DFT results

With r²SCAN, fully quasi-harmonic, we obtain for wurtzite aluminum monophosphide a fully quasi-harmonic mean linear thermal expansivity at T = 300 K computed with r2SCAN of 3.5 10⁻⁶/K. Experimentally, AlP (zinc blende, F-43m) has a linear thermal expansion coefficient of 4.5 10⁻⁶/K.